With DFT-PBEsol, we obtain for VTl$_2$F$_4$ (space group I4/mmm, #139) (+0.8% equibiaxial strain in (001)) a volume of 16.8 Å3/atom.